| formula | symmetry | method | result |
|---|---|---|---|
| Ti6Al2C | P-62m | GAM | DOS near EF (about ±0.2 eV) 0.633 states/eV per atom |
| SrPt3Ga2 | P6/mmm, no. 191 | PBEsol | ρ(300 K) 10.1 μΩ cm |